Simulation summary

hydroxylated hexagonal La2O3(0001), with 10.0 OH per nm², N atom (in C6H16N2Zr; bonded to 2 C and Zr; accepting an H bond from O; one of 2 alike) of the adsorbed product of the step O-H* + O-Zr(NEtMe)3* → (O)2Zr(NEtMe)2* + HNEtMe (earlier: Zr(NEtMe)4 binds at O-H and loses NEtMe as HNEtMe), coverage 0.83 per nm²
functional: r2SCAN+rVV10
remark: one of several forms of this termination; the surface is metastable, as it has a lower form; the product may have lower forms
shortest bond length N-C: 1.45 Å
longest bond length N-C: 1.46 Å
bond length N-Zr: 2.21 Å
hydrogen-bond length from H to its acceptor (accepted from O): 1.93 Å
height above the adsorbate-free surface's top heavy atom: 1.8 Å

arsenic vacancy near the interface of (110)-oriented GaAs with HfO₂, 0.9 Å into the GaAs from interface 1, the upper (110) face of GaAs against HfO2, at a site bonded to 3 Ga + 1 Hf
functional: r2SCAN
remark: one site in one model; includes a wider rearrangement of the stack; the defect moves or rebonds away from this site; not converged with the cell's size; the same calculation in HSE06 missed its lab check
effective correlation energy U (charge -1): 0.55 eV
effective correlation energy U (charge -2): -0.12 eV

one extra Mo atom in a BPSG network with three B and two P to every 14 Si, Fermi level at mid-gap
functional: HSE06 on r2SCAN geometries
remark: not checked against measurements; the glass is a bond-switching model; no lower charge was tried
most stable charge state: 1 e

Ir(C₂H₄) on N/Ir(111) at an N precoverage of 5.8 atoms/nm², 1.03 nm² cell
functional: rev-vdW-DF2
net Bader charge on the adsorbate: 0.75 e
work function change on adsorption: -1.07 eV
highest harmonic wavenumber of the adsorbate: 3115 cm-1

anatase (titania), nearest-neighbor Mg_Ti–Y_Ti pair, charge -1
functional: r2SCAN
remark: such values missed their lab check
initial-state O 1s binding-energy shift from the perfect crystal (one atom 3.2 Å from the defect's centre): -0.23 eV
initial-state O 1s binding-energy shift from the perfect crystal (one atom 3.7 Å from the defect's centre): -0.20 eV
initial-state O 1s binding-energy shift from the perfect crystal (one atom 4.1 Å from the defect's centre): -0.22 eV
initial-state O 1s binding-energy shift from the perfect crystal (one atom 5.9 Å from the defect's centre): 0.30 eV

amorphous In2O3, In atom (neighbours O at 2.11, 2.21, 2.22, 2.23, 2.45 and 2.51 Å; H at 1.92 Å; nearest metal In at 3.33 Å; 1.92 Å from the defect) at an O vacancy with one H 3.8 Å away (charge -1; as H on metal; the missing O was bonded to 3 In; the metals nearest to the vacant site are In at 1.8 Å, In at 1.9 Å, In at 2.2 Å, In at 3.5 Å and In at 3.5 Å)
functional: HSE06 on r2SCAN geometries
remark: such values missed their lab check, which had only other elements; a learned potential made the glass; it may ionize in a larger cell; metals trap two of the electrons, and in HSE06 such forms are almost never as stable as charge +1
quadrupole coupling C_Q of ¹¹⁵In: 221 MHz
field-gradient asymmetry η: 0.46

beta-Ga2O3 (C2/m), N on O's site next to Zn on Ga's site, charge +3, at a 4-fold site of Ga and a 3-fold site of O, C1 but nearly Cs symmetry, local vibrational mode: the highest of 2
functional: HSE06 at r2SCAN's lattice
remark: its lab check passed, but had no case like this
harmonic wavenumber: 1106 cm-1

amorphous InGaZnO4, one Kr atom, at one cell's lowest site, centred 2.12 Å from the nearest atom of the undisturbed glass, closest contact Kr to Zn 2.74 Å
functional: PBE0-D3(BJ) on r2SCAN+rVV10 geometries
remark: not checked against measurements; a learned potential made the glass; bonds of the glass change
solution energy (from the free gas, negative if bound): 1.08 eV

tetragonal rutile stannic oxide, nearest-neighbor In_Sn–In_Sn pair, charge -1, spin 1/2, about Cs symmetry, nucleus: Sn with 6 O at 2.04 to 2.07 Å, 4.89 Å from the atom with the most spin, mean of 2 alike
functional: DD-PBE0 on HSE06 geometries
net spin on the atom (in its Voronoi cell): 0.000 electrons

aqueous cleavage of the Sn-O bond of Sn(OH)3-OSn(OH)2CH3 (a cluster model of a tin-oxo resist) by HF with H3O⁺, 3 further explicit waters, etchant at 1 mol/L, its parts already together, a path on which the metal first binds the new group
functional: LC-ωPBE-D3(BJ)/SMD//B3LYP-D4
remark: this method missed its lab check; includes the metal's uptake of water; the metal may hold too few waters; forms with a further bridge, which can be much lower, were left out
Gibbs energy of the first transition state relative to the separated reactants (Sn-F forms and H transfer, 25 °C): -47.2 kJ/mol
Gibbs energy of the intermediate relative to the separated reactants (with the bond whole and a new group other than water on the metal, 25 °C): -117.0 kJ/mol
Gibbs energy of the second transition state relative to the separated reactants (Sn-O breaks, 25 °C): -70.7 kJ/mol
Gibbs energy of the product complex relative to the separated reactants (25 °C): -98.0 kJ/mol

zero-bias junction of FE HfO₂(001) (Pca2_1) with Ti-terminated TiN(111) on both sides, 8 cation planes thick, rock-salt TiN strained to fit the film, abrupt single-domain model, polarization counted from cubic fluorite, with 1/2 O removed for each outermost cation at its top interface, at the bottom electrode
functional: PBEsol with a finer k-mesh on r2SCAN+rVV10 geometries
remark: the same calculation in r2SCAN+rVV10 missed its lab check; electrons in the film probably pin an interface's barrier; includes any change in the interface's bonding
change in the electron barrier on polarization switching (pointing away from the electrode minus toward it): -0.25 eV

bare AlN(101̄0) surface, ordered monolayer of the amine C4H11N (R-NH2 → RNH2*, R = butyl), 3.24 molecules per nm², 1 per cell
functional: r2SCAN+rVV10 on rev-vdW-DF2 geometries
remark: not checked against measurements; protons moved, so the layer isn't quite the equation's product
reaction energy per molecule (from the uncoated surface and the gas, negative if favourable): -2.94 eV

Mo(110) (clean), band of the rock of CH3 bonded to In (2 modes per cell) at the reacting site after the step InMe3 → InMe2* + Me*, 1.1 nm² cell
functional: PBEsol
remark: such values missed their lab check in r2SCAN+rVV10; the product may have lower forms
harmonic wavenumber (intensity-weighted mean): 675 cm-1

a-In-Zn-O (cation ratio In:Zn = 1:1), O atom (bonded to 4 In; to 3 In and 1 Zn without the defect; 2.44 Å from the defect) at an O vacancy with one H 2.3 Å away (charge -1; as H on metal; the missing O was bonded to 1 In and 3 Zn; the metals nearest to the vacant site are In at 1.5 Å, Zn at 1.7 Å, Zn at 1.9 Å, Zn at 2.4 Å and Zn at 3.4 Å)
functional: LAK on r2SCAN geometries
remark: such values missed their lab check; a learned potential made the glass; it may ionize in a larger cell; metals trap two of the electrons, and in HSE06 such forms are almost never as stable as charge +1
quadrupole coupling C_Q of ¹⁷O: 3.05 MHz

a-In–Ga–Zn–O with cation ratio In:Ga:Zn = 2:3:1, O atom (bonded to 1 In, 2 Ga and 1 Zn; 2.48 Å from the defect) at an O vacancy holding two H (charge 0; as two H on metals; the missing O was bonded to 2 In and 1 Ga; nearest metals Ga at 1.8 Å, In at 2.1 Å, In at 2.5 Å, Ga at 3.0 Å and Zn at 3.0 Å)
functional: r2SCAN
remark: such values missed their lab check; a learned potential made the glass
quadrupole coupling C_Q of ¹⁷O: 1.88 MHz
field-gradient asymmetry η: 0.62

a-Ga-Zn-O (cation ratio Ga:Zn = 2:1), O atom (bonded to 4 Ga; 2.92 Å from the defect) at an O vacancy holding two H (charge +2; as one H on metal and a hydroxyl; the missing O was bonded to 2 Ga and 1 Zn; nearest metals Ga at 1.8 Å, Ga at 1.9 Å, Zn at 3.2 Å, Ga at 3.4 Å and Ga at 3.5 Å)
functional: r2SCAN
remark: not checked against measurements; a learned potential made the glass; without the cell's charged background, about 0.2 eV higher per unit of positive charge; with the core hole its sign may differ
initial-state O 1s binding-energy shift (relative to its element's mean in the defect-free film): 0.53 eV
initial-state O 1s binding-energy shift (relative to the same atom without the defect): 0.31 eV